DFT results

Within LDA on PBEsol geometries, randomly placed Ag atoms on Al sites in Al (Fm-3m) (2.9 per 100 lattice sites) is found to have a density of states at the Fermi level of 0.41 states/(eV atom). Ti$_{54}$W$_{36}$N$_{10}$ (amorphous) (prepared by the melt-quenching technique) was studied in LDA on PBEsol geometries (remark: a learned potential made the glass), where its density of states at the Fermi level equals 0.96 states/(eV atom). A freestanding [100]-oriented nanowire, 1.52 nm in diameter, of osmium monosilicide (Pm-3m, #221) (42 atoms per unit cell, composition Os$_{21}$Si$_{21}$) was studied in PBEsol on rescaled r2SCAN geometries, where its density of states at the Fermi level equals 0.492 states/(eV atom). Ta$_{45}$Si$_{30}$C$_{25}$ (amorphous) (prepared by the melt-quenching technique) was studied in LDA on PBEsol geometries (remark: some light atoms bonded to each other; a learned potential made the glass), where its density of states at the Fermi level equals 0.39 states/(eV atom). Within RPBE on rescaled r2SCAN geometries, a freestanding [001]-oriented nanowire, 1.28 nm in diameter, of titanium disilicide (Fddd, #70) (bulk lattice parameters ordered a < b < c, periodic unit Ti$_{26}$Si$_{52}$ with 78 atoms) (remark: partly reconstructed from the ideal cut; functionals differ widely on its moments) is found to have a density of states at the Fermi level of 0.367 states/(eV atom). A free-standing (0001) nanofilm (thickness 2.08 nm) of Al$_3$Pt$_2$ (P-3m1, #164) (slab of 20 atomic layers cleaved to leave Al 0.97 Å above the underlying Pt plane on each face) was studied in RPBE on rescaled r2SCAN geometries, where its density of states at the Fermi level equals 0.185 states/(eV atom). Within RPBE on rescaled r2SCAN geometries, a free-standing 1.95 nm thick (100) film of OsAl (Pm-3m) (13 atomic layers, both faces Al-terminated) is found to have a density of states at the Fermi level of 0.606 states/(eV atom). A free-standing (111) nanofilm (thickness 0.35 nm) of purple plague (Fm-3m, #225) (slab of 3 atomic layers cleaved to leave Al 0.87 Å above the underlying Au plane on each face) was studied in PBEsol + non-self-consistent spin-orbit coupling on rescaled r2SCAN geometries, where its density of states at the Fermi level equals 0.406 states/(eV atom). Randomly placed N atoms on Si sites in TiSi (Pnma) (6.2 per 100 lattice sites, or 12% of the Si sites) was studied in r2SCAN on PBEsol geometries (remark: many defects may have changed form on relaxing), where its density of states at the Fermi level equals 0.43 states/(eV atom). Within DFT-PBEsol, randomly placed Ag atoms on Rh sites in Rh (Fm-3m) (5.8 per 100 lattice sites) is found to have a density of states at the Fermi level of 1.3 states/(eV atom). A free-standing (110) nanofilm (thickness 1.12 nm) of tungsten (Im-3m, #229) (slab of 5 atomic layers, ordered O adlayer (7 atoms/nm²) on the top surface) was studied in RPBE on rescaled r2SCAN geometries, where its density of states at the Fermi level (per atom of the conductor) equals 0.594 states/(eV atom). Within RPBE on rescaled r2SCAN geometries, a free-standing (001) nanofilm (thickness 3.66 nm) of zirconium trialuminide (I4/mmm, #139) (D0_23, 25 layers, both faces aluminum-terminated, cutting plane 2.14 Å above the next aluminum/zirconium layer) is found to have a density of states at the Fermi level of 0.369 states/(eV atom). Randomly distributed substitutional Ga on Si sites in cobalt disilicide (Fm-3m, #225) (4% of Si sites, equivalent to 2.9 per 100 total lattice sites) was studied in LDA on PBEsol geometries, where its density of states at the Fermi level equals 0.37 states/(eV atom). A freestanding [001]-oriented nanowire, 0.93 nm in diameter, of zirconium disilicide (Cmcm, #63) (15 atoms per unit cell, composition Zr$_5$Si$_{10}$) was studied in DFT-r2SCAN (remark: partly reconstructed from the ideal cut; magnetic here, unlike the bulk, perhaps spuriously), where its density of states at the Fermi level equals 0.158 states/(eV atom). Randomly distributed substitutional Ar on Al sites in nickel monoaluminide (Pm-3m, #221) (6% of Al sites, equivalent to 2.8 per 100 total lattice sites) was studied in r2SCAN on PBEsol geometries (remark: many defects may have changed form on relaxing), where its density of states at the Fermi level equals 0.41 states/(eV atom). A free-standing (110) nanofilm (thickness 4.8 nm) of copper dialuminide (I4/mcm, #140) (45 atomic layers, symmetric Al termination, as-cut d$_{12}$ = 1.35 Å to the subsurface Al layer) was studied in DFT-r2SCAN, where its density of states at the Fermi level equals 0.330 states/(eV atom). A freestanding [2-1-10]-oriented nanowire, 0.59 nm in diameter, of tantalum disilicide (P6$_2$22, #180) (9 atoms per unit cell, composition Ta$_3$Si$_6$) was studied in PBEsol on rescaled r2SCAN geometries (remark: partly reconstructed from the ideal cut), where its density of states at the Fermi level equals 0.153 states/(eV atom). Within PBEsol on rescaled r2SCAN geometries, a free-standing (100) nanofilm (thickness 1.83 nm) of tantalum phosphide (I4$_1$md, #109) (11-atomic-layer-thick film) (remark: functionals differ widely on its moments) is found to have a density of states at the Fermi level of 0.270 states/(eV atom). A free-standing (110) nanofilm (thickness 1.18 nm) of hafnium disilicide (Cmcm, #63) (20 atomic layers, symmetric Si termination, as-cut d$_{12}$ = 0.38 Å to the subsurface Si layer) was studied in PBEsol on rescaled r2SCAN geometries, where its density of states at the Fermi level equals 0.303 states/(eV atom). Within DFT-PBEsol, a free-standing (111) nanofilm (thickness 0.68 nm) of platinum (Fm-3m, #225) (slab of 3 atomic layers, ordered F adlayer (7.5 atoms/nm²) on the top surface) is found to have a density of states at the Fermi level (per atom of the conductor) of 1.64 states/(eV atom). Within LDA on PBEsol geometries, amorphous Ir60Ta15N25 (melt-quenched) (remark: its elements have begun to separate, so it may depend on the cell's size; a learned potential made the glass) is found to have a density of states at the Fermi level of 0.67 states/(eV atom). Within PBEsol + non-self-consistent spin-orbit coupling on rescaled r2SCAN geometries, a free-standing (100) nanofilm (thickness 1.32 nm) of tantalum nitride (Fm-3m, #225) (6-atomic-layer-thick film) is found to have a density of states at the Fermi level of 0.353 states/(eV atom). A free-standing (100) nanofilm (thickness 1.28 nm) of nickel monosilicide (Pnma, #62) (20 atomic layers, Si termination top and bottom, bulk-truncated d$_{12}$(Si–Ni) = 0.87 Å, ordered F adatoms (5.4 nm⁻²) on the top face only) was studied in DFT-r2SCAN, where its density of states at the Fermi level (per atom of the conductor) equals 0.469 states/(eV atom). Within DFT-r2SCAN, a free-standing (112) nanofilm (thickness 1.13 nm) of niobium arsenide (I4$_1$md, #109) (thickness: 10 atomic layers, termination: asymmetric (Nb on top), adsorbate: N (ordered, top side only), coverage: 3.2 atoms/nm²) (remark: magnetic here, unlike the bulk, perhaps spuriously; functionals differ widely on its moments) is found to have a density of states at the Fermi level (per atom of the conductor) of 0.290 states/(eV atom).